{"formula": "Cu2GeTeSe2", "sg": "Imm2", "xc": "r²SCAN", "net magnetic moment [μB per atom]": 0.00}
{"formula": "Mn7Se8", "sg": "P-4m2", "xc": "r²SCAN", "density [g/cm³]": 4.49, "energy above competing phases [meV/atom]": 113, "cohesive energy [eV/atom]": 3.63, "states at Fermi level [per eV per atom]": 0.43}